Tl2PbI3Cl (space group Cm)
functional: HSE
remark: doubtful: the cell and its end members may not have kept one structure
energy of mixing from Tl2PbI4 and Tl2PbCl4 in the C2/m structure: 1.684 meV/atom

PbTl₂ICl₃ (space group Cm)
functional: HSE
remark: doubtful: the cell and its end members may not have kept one structure
energy of mixing from Tl2PbI4 and Tl2PbCl4 in the C2/m structure: 2.457 meV/atom